Calculated properties

Within r2SCAN, the Σ17 (530)[001] symmetric tilt boundary in bcc tungsten containing oxygen impurities (interstitial, 1.14 solute atoms per nm²) (remark: the solute changed the boundary's structure) is found to have a d_min(O-W) of 2.05 angstrom, a q_Bader(O solute) of -1.27 e and a change in grain boundary normal expansion with respect to the clean boundary of 0.06 angstrom.